Calculated properties

Compound; Space group; Method; Energy of formation [eV/atom]
hexagonal Nd3BeCrS7; P63, hexagonal; DFT (r2SCAN); -1.89